Simulation summary

compound & case & method & remark & result \\
\hline
reaction of adsorbed MoO$_{2}$(NH)Br$_{2}$ with adsorbed H to produce adsorbed MoO$_{2}$(NH)Br and HBr on the Mo/N-terminated (001) surface of β-Mo$_{2}$N & - & harmonic transition-state theory on r2SCAN+rVV10//rev-vdW-DF2 & the same calculation in rev-vdW-DF2 missed its lab check on barriers; close to its periodic image, so may depend on the cell's size; only an estimate, as no saddle converged & log10 of the forward rate coefficient in s⁻¹ per surface site at 200 °C, for unit coverages of the reactants -4.1; log10 of the forward rate coefficient in s⁻¹ per surface site at 300 °C, for unit coverages of the reactants -0.9; log10 of the forward rate coefficient in s⁻¹ per surface site at 400 °C, for unit coverages of the reactants 1.3 \\
reaction Ti(N(CH3)2)2(NH2)* → Ti(N(CH3)2)2* + NH2* on N/Ti-terminated TiN(100) & - & harmonic transition-state theory on r2SCAN+rVV10//rev-vdW-DF2 & the same calculation in rev-vdW-DF2 missed its lab check on barriers & log10 k$_{f}$(200 °C) in s⁻¹ -2.1; log10 k$_{f}$(300 °C) in s⁻¹ 0.4; log10 k$_{f}$(400 °C) in s⁻¹ 2.1; log₁₀(k_−1/s⁻¹), reverse step, per site with θ = 1 for each reacting adsorbate, T = 300 °C 8.2 \\
decomposition of adsorbed Mo(N(CH$_{3}$)$_{2}$)2 to adsorbed Mo(N(CH$_{3}$)$_{2}$) and adsorbed N(CH$_{3}$)$_{2}$ on the (111) surface of molybdenum & - & harmonic transition-state theory on rev-vdW-DF2 & this method missed its lab check on barriers & log10 k$_{f}$(200 °C) in s⁻¹ 8.6; log10 k$_{f}$(300 °C) in s⁻¹ 9.5; log10 k$_{f}$(400 °C) in s⁻¹ 10.1; log₁₀(k_−1/s⁻¹), reverse step, per site with θ = 1 for each reacting adsorbate, T = 300 °C 9.5 \\
bond-breaking step RhCl(CO)$_{2}$* → Rh(CO)$_{2}$* + Cl* on hydrogen-precovered rhodium (111), 11.9 H nm⁻² & A = 1.01 nm² & harmonic transition-state theory on optB88-vdW//rev-vdW-DF2 & the same calculation in rev-vdW-DF2 missed its lab check on clean surfaces' barriers; may be too fast, as any rise to the separated fragments isn't counted & log10 k$_{f}$(200 °C) in s⁻¹ 9.7; log10 k$_{f}$(300 °C) in s⁻¹ 10.3; log10 k$_{f}$(400 °C) in s⁻¹ 10.8; log₁₀ of the reaction probability per gas-surface collision at 300 °C, without blocking by the layer 0.0 \\
reaction hfac* → CF3CCHC(CF3)O* + O* on Al-terminated θ-CuAl2(001) & hfac: hexafluoroacetylacetonate & harmonic transition-state theory on optB88-vdW//rev-vdW-DF2 & the same calculation in rev-vdW-DF2 missed its lab check on barriers; the surface itself rearranges & log10 k$_{f}$(200 °C) in s⁻¹ 11.3; log10 k$_{f}$(300 °C) in s⁻¹ 11.6; log10 k$_{f}$(400 °C) in s⁻¹ 11.9; log₁₀(k_−1/s⁻¹), reverse step, per site with θ = 1 for each reacting adsorbate, T = 300 °C -0.5 \\
dissociation of adsorbed SiH$_{2}$F$_{2}$ into SiH$_{2}$F* and F* on Si-terminated CoSi$_{2}$(111) & - & harmonic transition-state theory on rev-vdW-DF2 & this method missed its lab check on barriers & log10 k$_{f}$(200 °C) in s⁻¹ 2.6; log10 k$_{f}$(300 °C) in s⁻¹ 4.2; log10 k$_{f}$(400 °C) in s⁻¹ 5.3; log₁₀(k_−1/s⁻¹), reverse step, per site with θ = 1 for each reacting adsorbate, T = 300 °C 1.7; base-10 logarithm of the reactive sticking coefficient at 300 °C -9.3 \\
dissociation of adsorbed CH$_{2}$NH into adsorbed CH$_{2}$ and NH on the Si-terminated (112) surface of tetragonal MoSi$_{2}$ & - & harmonic transition-state theory on rev-vdW-DF2 & this method missed its lab check on barriers; the surface itself rearranges & log10 k$_{f}$(200 °C) in s⁻¹ -0.5; log10 k$_{f}$(300 °C) in s⁻¹ 1.9; log10 k$_{f}$(400 °C) in s⁻¹ 3.7; log₁₀(k_−1/s⁻¹), reverse step, per site with θ = 1 for each reacting adsorbate, T = 300 °C -3.9; base-10 logarithm of the reactive sticking coefficient at 300 °C -0.8 \\
dissociation of adsorbed SiClF$_{2}$ into adsorbed SiF$_{2}$ and adsorbed Cl on the Si-terminated (021) surface of C49-TiSi$_{2}$ (indexed with a < c < b) & - & harmonic transition-state theory on optB88-vdW//rev-vdW-DF2 & the same calculation in rev-vdW-DF2 missed its lab check on barriers; no saddle was found on the path & log10 k$_{f}$(200 °C) in s⁻¹ 9.1; log10 k$_{f}$(300 °C) in s⁻¹ 9.8; log10 k$_{f}$(400 °C) in s⁻¹ 10.4; log₁₀(k_−1/s⁻¹), reverse step, per site with θ = 1 for each reacting adsorbate, T = 300 °C 7.0 \\
SiCl$_{3}$N(CH$_{3}$)$_{2}$(a) → SiCl$_{2}$N(CH$_{3}$)$_{2}$(a) + Cl(a) on the Si-terminated (112) face of the tetragonal polymorph of WSi$_{2}$ & - & harmonic transition-state theory on r2SCAN+rVV10//rev-vdW-DF2 & the same calculation in rev-vdW-DF2 missed its lab check on barriers & log10 k$_{f}$(200 °C) in s⁻¹ 5.1; log10 k$_{f}$(300 °C) in s⁻¹ 6.4; log10 k$_{f}$(400 °C) in s⁻¹ 7.3; log₁₀(k_−1/s⁻¹), reverse step, per site with θ = 1 for each reacting adsorbate, T = 300 °C -7.4; base-10 logarithm of the reactive sticking coefficient at 300 °C -3.3 \\
the reaction SiCl2F2* → SiCl2F* + F* on Si-terminated Mo5Si3(110) & - & harmonic transition-state theory on optB88-vdW//rev-vdW-DF2 & the same calculation in rev-vdW-DF2 missed its lab check on barriers & log10 k$_{f}$(200 °C) in s⁻¹ 1.6; log10 k$_{f}$(300 °C) in s⁻¹ 3.4; log10 k$_{f}$(400 °C) in s⁻¹ 4.6; log₁₀(k_−1/s⁻¹), reverse step, per site with θ = 1 for each reacting adsorbate, T = 300 °C -0.8; base-10 logarithm of the reactive sticking coefficient at 300 °C -9.2 \\
dissociation of SiOC(CF$_{3}$)(CHC(CF$_{3}$)(O))* into hfac* and Si* on Ir(111) & hfac: hexafluoroacetylacetonate & harmonic transition-state theory on RPBE//rev-vdW-DF2 & - & log10 k$_{f}$(200 °C) in s⁻¹ 7.1; log10 k$_{f}$(300 °C) in s⁻¹ 8.2; log10 k$_{f}$(400 °C) in s⁻¹ 9.0; log₁₀(k_−1/s⁻¹), reverse step, per site with θ = 1 for each reacting adsorbate, T = 300 °C 11.4 \\
Ru(cyclo[C(CHCH$_{3}$)CHCHCHCHCH])(chd)* dissociation on Ru(10$\bar{1}$1) (forming Ru(chd)* + cyclo[C(CHCH$_{3}$)CHCHCHCHCH]*) & chd: 1,3-cyclohexadiene & harmonic transition-state theory on RPBE//rev-vdW-DF2 & no saddle, and the path may rise further & log10 k$_{f}$(200 °C) in s⁻¹ 7.6; log10 k$_{f}$(300 °C) in s⁻¹ 8.5; log10 k$_{f}$(400 °C) in s⁻¹ 9.1; log₁₀(k_−1/s⁻¹), reverse step, per site with θ = 1 for each reacting adsorbate, T = 300 °C 3.7 \\
the reaction CNH* → NH* + C* on Si-terminated NiSi2(111) & - & harmonic transition-state theory on RPBE//rev-vdW-DF2 & the surface itself rearranges & log10 k$_{f}$(200 °C) in s⁻¹ -5.2; log10 k$_{f}$(300 °C) in s⁻¹ -2.1; log10 k$_{f}$(400 °C) in s⁻¹ 0.1 \\
the reaction SiH2* → SiH* + H* on Co/Si-terminated CoSi(100) & - & harmonic transition-state theory on RPBE//rev-vdW-DF2 & - & log10 k$_{f}$(200 °C) in s⁻¹ 11.3; log10 k$_{f}$(300 °C) in s⁻¹ 11.7; log10 k$_{f}$(400 °C) in s⁻¹ 11.9; log₁₀(k_−1/s⁻¹), reverse step, per site with θ = 1 for each reacting adsorbate, T = 300 °C 12.8 \\
loss of one H atom from adsorbed CH$_{2}$CHO to the W(110) surface, leaving CHCHO* and H* & - & harmonic transition-state theory on rev-vdW-DF2 & this method missed its lab check on barriers & log10 k$_{f}$(200 °C) in s⁻¹ 9.7; log10 k$_{f}$(300 °C) in s⁻¹ 10.3; log10 k$_{f}$(400 °C) in s⁻¹ 10.7; log₁₀(k_−1/s⁻¹), reverse step, per site with θ = 1 for each reacting adsorbate, T = 300 °C 4.5 \\
the reaction AlH(CH3)* → AlH* + CH3* on Al-terminated γ-TiAl(110) & - & harmonic transition-state theory on r2SCAN+rVV10//rev-vdW-DF2 & the same calculation in rev-vdW-DF2 missed its lab check on barriers; no saddle was found on the path; the slab's lower magnetic state isn't used & log10 k$_{f}$(200 °C) in s⁻¹ 7.9; log10 k$_{f}$(300 °C) in s⁻¹ 8.9; log10 k$_{f}$(400 °C) in s⁻¹ 9.6; log₁₀(k_−1/s⁻¹), reverse step, per site with θ = 1 for each reacting adsorbate, T = 300 °C 12.2 \\